Simulation summary

At the r2SCAN level, monoclinic Cs3RbRe2O8 (C2/m, #12) shows a principal component of the electric field gradient at the rubidium site of -5.26 ×10²¹ V/m², an electric field gradient asymmetry η at the rubidium nucleus of 0.43, a magnitude of CQ(Rb) of 17.0 MHz, a max. NQR freq. (Rb) of 8.74 MHz, a principal component of the electric field gradient at the rhenium site of -7.92 ×10²¹ V/m² and an electric field gradient asymmetry η at the rhenium nucleus of 0.77.
At the r2SCAN+rVV10 level, monoclinic OsBr6F2 (P21/c, #14) shows a principal component of the electric field gradient at the fluorine site of 11.6 ×10²¹ V/m² and an electric field gradient asymmetry η at the fluorine nucleus of 0.08.
According to r2SCAN, tetragonal SrPt2CuGa (I-4m2, #119) has a principal component of the electric field gradient at the strontium site of 5.33 ×10²¹ V/m², an electric field gradient asymmetry η at the strontium nucleus of 0.00, a magnitude of CQ(Sr) of 39.3 MHz, a max. NQR freq. (Sr) of 6.55 MHz, a principal component of the electric field gradient at the copper site of -0.76 ×10²¹ V/m² and an electric field gradient asymmetry η at the copper nucleus of 0.00.
At the r2SCAN level, trigonal SrInIO6 (P-31c, #163) shows a principal component of the electric field gradient at the strontium site of -2.71 ×10²¹ V/m², an electric field gradient asymmetry η at the strontium nucleus of 0.00, a magnitude of CQ(Sr) of 20.0 MHz, a max. NQR freq. (Sr) of 3.33 MHz, a principal component of the electric field gradient at the indium site of 7.92 ×10²¹ V/m² and an electric field gradient asymmetry η at the indium nucleus of 0.00.